First-principles data

ωB97M-V/SMD//B3LYP-D4 predicts that acid hydrolysis of the Si-C bond of SiF3-C2H5 by H3O⁺ in water (cluster model of an as-deposited or plasma-treated low-k film) (3 further explicit waters, etchant at 1 mol/L, associative path) (remark: this method missed its lab check; the change with temperature is unreliable; probably too high, as the hydronium must stay beside the bond) has an activation free energy at 80 °C (largest rise from the reactants or any earlier minimum) of 194.3 kJ/mol, a base-10 logarithm of the per-bond Eyring rate in s⁻¹ at 80 °C and an etchant concentration of 1 mol L⁻¹ of -15.9, an activation free energy at 160 °C (largest rise from the reactants or any earlier minimum) of 211.7 kJ/mol and a base-10 logarithm of the per-bond Eyring rate in s⁻¹ at 160 °C and an etchant concentration of 1 mol L⁻¹ of -12.6. hybrid DFT (HSE06) predicts that Se on As's site next to a vacancy of Ga in zinc-blende GaAs (F-43m) (charge -1, spin 1/2, about Cs symmetry, nucleus: Ga with 4 As at 2.46 to 2.50 Å, 2.47 Å from the atom with the most spin, mean of 2 alike) (remark: probably depends on the cell's size) has a ∫(ρ↑ − ρ↓) dV over the atom's Voronoi cell of 0.034 electrons, a N_s↑ − N_s↓ in the atom's PAW sphere of 0.002 electrons, a local p-channel spin population (PAW-sphere projection) of 0.021 electrons and a d-projected spin magnetization within the atom's PAW sphere of 0.006 electrons. RPBE on r²SCAN geometries gives a Pt_{Nb} center in NbC (Fm-3m, No. 225) (remark: not checked against measurements; the ideal crystal is unstable in this method) a solution energy of Pt relative to bulk Pt and bulk Nb of 4.88 eV. r²SCAN on r²SCAN+rVV10 geometries gives a surface Hf atom (bonded to 5 O and H; 0.9 Å below the adsorbate-free surface's top heavy atom) beside reacted trisilylamine (split into H8NSi3 (on Hf and O) and H (on Hf)) on clean m-HfO2(001) (coverage 0.95 per nm²) (remark: the surface is metastable, as it has a lower form; other products may be lower) a ground-state q_Bader(Hf) of 2.57 e and a final-state partial charge on Hf from Bader analysis, including the charge of the core hole of 2.69 e. HSE06 on r²SCAN geometries predicts that 3C-SiC (F-43m) with Tl on 3.12% of the C sites (1.5×10²¹ cm⁻³) (periodic array of neutral dopants, at the undoped r2SCAN lattice, no spin-orbit coupling) (remark: not checked against measurements) has a calculated mean energy of the second-lowest majority-spin Tl p level in the gap (above the valence band edge) of 1.89 eV, a calculated bottom of the second-lowest majority-spin Tl p level in the gap (above the valence band edge) of 1.89 eV, a calculated top of the second-lowest majority-spin Tl p level in the gap (above the valence band edge) of 1.89 eV, a filling of the second-lowest majority-spin Tl p level in the gap of 100 % and a share on Tl of the second-lowest majority-spin Tl p level in the gap of 30 %. r²SCAN on HSE06 geometries predicts that the N_{O}-N_{O} complex in anatase TiO2 (I41/amd, No. 141) (charge +1, spin 1/2, about Cs symmetry, nucleus: N with 1 N at 1.31 Å and 2 Ti at 1.90 to 1.93 Å, part of the defect, 1.31 Å from the atom with the most spin) (remark: this charge is never the stable one; in a test radical the isotropic part was over 25% off the all-electron value) has a ¹⁴N isotropic hyperfine coupling constant of 18.2 MHz and a ¹⁴N anisotropic hyperfine constant b (A∥ = a + 2b) of 15.6 MHz. DFT (r2SCAN) gives an extra La atom in amorphous Y2Si2O7 (charge +3, mean over cells) (remark: a learned potential made the glass) a Q_Bader(La) at the saddle point of the migration path of 2.17 e, a total magnetisation at the diffusion saddle point of 0.0 μ_B, a nearest-neighbor distance of La at the transition state of migration of 2.19 Å and a glass strain energy at the top of the migration barrier of 7.80 eV. HSE06 on r²SCAN geometries gives an O atom (bonded to 2 In and 2 Zn; 2.83 Å from the defect) at an O vacancy holding one H (charge +1; as H on metal; the missing O was bonded to 2 Ga and 1 Zn; nearest metals Ga at 1.7 Å, Zn at 2.1 Å, Ga at 2.8 Å, Zn at 2.9 Å and In at 3.4 Å) in non-crystalline In–Ga–Zn oxide with [In]:[Ga]:[Zn] = 2:1:2 (remark: such values missed their lab check; a learned potential made the glass; includes a lasting rearrangement of the glass) a ¹⁷O quadrupolar coupling constant C_Q of -2.14 MHz. r²SCAN+rVV10 gives a free-standing (111) film of 6 cation layers cut from polar orthorhombic (Pca21) ZrO2 (polar axis c, with 1 × (OH⁻ added on the positive face and H⁺ added on the negative face), doped with 1 Ti for Zr per 46 Å² cell, dopants in the outermost cation layer at the polarization's negative face) (remark: not checked against measurements) an energy to dissolve rutile TiO2 in the host and precipitate monoclinic ZrO2 of 0.194 eV per Ti. r²SCAN+rVV10 gives a C atom (in C8H17Cu2N2; bonded to 2 N and C) of the adsorbed product of the step O-H* + [Cu(iPr-amd)]2 → O-Cu2(iPr-amd)* + HiPr-amd (iPr-amd = N,N'-diisopropylacetamidinato) on hydroxyl-terminated α-Al2O3(0001) at a bridging OH coverage of 15.3 nm⁻² (coverage 0.73 per nm²) (remark: the product may have lower forms) an internuclear distance of the carbon-nitrogen bond of 1.33 Å, a C–C bond length of 1.51 Å and a height above the topmost non-hydrogen atom of the adsorbate-free surface of 4.1 Å. HSE06 on r²SCAN geometries gives a Zn atom (bonded to 4 O; 3.58 Å from the defect) at an O vacancy with one H 2.2 Å away (charge -1; as H on metal; the missing O was bonded to 1 In and 3 Zn; the metals nearest to the vacant site are Zn at 1.6 Å, In at 1.9 Å, Zn at 2.1 Å, Zn at 2.2 Å and Zn at 3.2 Å) in amorphous In-Zn mixed oxide with a molar In-to-Zn ratio of 1:3 (remark: such values missed their lab check; a learned potential made the glass; the structure isn't a minimum in HSE06; it may ionize in a larger cell; metals trap two of the electrons, and in HSE06 such forms are almost never as stable as charge +1) a ⁶⁷Zn quadrupole coupling C_Q (eQV_zz/h) of 17.8 MHz. r²SCAN+rVV10//rev-vdW-DF2 gives AlCl3 adsorbed on F-precovered (15.0 nm⁻²) Al-terminated Al3Ti(110) (1.4 nm² cell) (remark: the same calculation in rev-vdW-DF2 missed its lab check on clean surfaces; the surface itself rearranges; the layer rearranges into a lower form than its reference; an adsorbed state may be short-lived; may include a further rebuilding of the surface) a surface binding energy of the adsorbate, E_b (negative if bound) of -1.24 eV. HSE06 on r²SCAN geometries predicts that interstitially incorporated Ir in amorphous GeO2 (charge +1, mean over cells) (remark: not checked against measurements; a learned potential made the glass; a lower path may be missing; a saddle is unconfirmed) has a migration energy barrier to a distance of 10 Å, referenced to the lowest site of 2.74 eV. rev-vdW-DF2 predicts that the reaction Ru(dmbd)(CO)3* → Ru(CH3C(CH2)C(CH2)CH2)(CO)3* + H* on Al-terminated RuAl(100) precovered with 16.1 H per nm² (1.61 nm² cell, dmbd: 2,3-dimethylbutadiene) has a C–H distance in the transition state, breaking bond of 1.52 Å, a ν‡ (magnitude of the imaginary frequency, fixed slab) of 1270 cm⁻¹, a transition-state net Bader charge of the adsorbate of -2.09 e and a zero-point energy correction to the forward activation energy of -0.14 eV. DFT-PBEsol predicts that a single Au atom adsorbed at a close-packed step of Rh(100) has a distance to the nearest Rh atom at the step's foot of 2.68 Å, a q_Bader at the step foot of -0.21 e and an absolute Hirshfeld spin magnetic moment at the base of the step of 0.00 μ_B. hybrid DFT (HSE06) predicts that the S_{O}-Sn_{Si} complex in low quartz (SiO2) (net spin 0 μB at charge +2 and 1 μB at charge +1, in a metastable form at charge +2) (remark: it has rearranged away from the named sites; one charge is never the lowest (negative U); such values missed their lab check) has a relaxation energy in charge state +1, from the equilibrium geometry of charge state +2 of 3.46 eV. B3LYP-D4/C-PCM gives TS1 for Si–O bond cleavage in Si(OSiH3)(OH)2-OSiH3 (SiO2 cluster model) by aqueous HF2⁻ (no further explicit waters, etchant at 1 mol/L, associative path; at this point: Si-F forms) a distance between the central Si and the leaving O of 1.675 Å, an imaginary-mode frequency ν_i (magnitude) of 147 cm⁻¹, a Si···F distance for the bond being formed of 2.165 Å and an angle of the bond being formed to the leaving-group bond of 177 °. HSE06 (partly with r²SCAN force constants) + T-matrix gives a P_{In} center in cubic In2O3 (C2-symmetric In site, charge +2) (remark: not checked against measurements; the defect's scattering is probably a little low; a charged defect's resonance can depend on the cell's size) a lowest resonance frequency of phonon scattering from scattering phase shifts, sharp and broad resonances alike of 2.2 THz. r²SCAN+rVV10 with HSE06 band edges gives a Pb_{Mo} center in 3R-MoS2 (remark: spin-orbit coupling matters here, and is left out) a charge-state transition level (-/0) referenced to the VBM of 0.41 eV, a charge-state transition level (-/0) under the CBM of 1.02 eV, a charge-state transition level (2-/-) referenced to the VBM of 0.89 eV and a charge-state transition level (2-/-) under the CBM of 0.53 eV. PBE0-D3(BJ)//ωB97X-D3(BJ) predicts that the gas-phase addition reaction Rh[MeC(NMe)2](CO)2 + HI → RhH[MeC(NMe)2]I(CO)2 (Me-amd: N,N'-dimethylacetamidinate) (remark: the same calculation in ωB97M-V missed its lab check on transition metals' reaction enthalpies; the path may end in a higher isomer of the product) has a heat of reaction ΔH at 298 K of -60.6 kJ/mol. r²SCAN+rVV10//rev-vdW-DF2 gives (CH3)3CNH2* → CH3C(CH2)(CH3)NH2* + H* on Mo(110) precovered with 2.9 (CH3)3CN/nm² (1.75 nm² cell) (remark: the same calculation in rev-vdW-DF2 missed its lab check on clean surfaces' barriers; the clean surface's cell may differ in width) an E_TS(covered) − E_TS(clean), both relative to the gas phase of 1.06 eV. r²SCAN+rVV10 gives the clean Nb(110) surface after uptake of 19.6 O atoms/nm² (0.92 nm² cell) (remark: a rebuilt layer, which a real surface needn't reach; from a provisional projection) a back-bond strength as mean ICOHP before modification, Nb–Nb bonds that stay intact at surface Nb bonding to 1 added O of -1.89 eV and a final-state average ICOHP of the unbroken back bonds to Nb of surface Nb atoms having 1 added O neighbours of -1.66 eV. DFT-PBEsol gives interstitial F at the metastable form of the coincidence interface of C54 TiSi2(001) with N-terminated TiN(111) (one solute atom per 1.38 nm², matched at 7:19 surface cells, rotated by 4.2°, TiN strained by -3.1% and -3.6%, with a the shortest axis and c the longest) (remark: the same calculation in r2SCAN missed its lab check; an idealized interface, with no sites tried inside the TiN; the clean interface may be only metastable; the fracture surfaces are metastable; the conductor would break within itself first) a Rice-Wang strengthening energy per solute atom (positive = strengthening, negative = embrittling), solute remaining on the TiN surface of -0.64 eV. PBEsol on rescaled r²SCAN geometries predicts that a freestanding (100) thin film (t = 0.9 nm) of HfN (Fm-3m, No. 225) (4 atomic layers, 300 K, current along [011]) (remark: not checked against measurements) has a ballistic conductance per unit width for a Fermi level shift of -0.2 eV of 11.0 G₀/nm, a ballistic conductance per unit width for a Fermi level shift of -0.1 eV of 12.2 G₀/nm, a ballistic conductance per unit width for a Fermi level shift of +0.1 eV of 13.5 G₀/nm and a ballistic conductance per unit width for a Fermi level shift of +0.2 eV of 14.4 G₀/nm.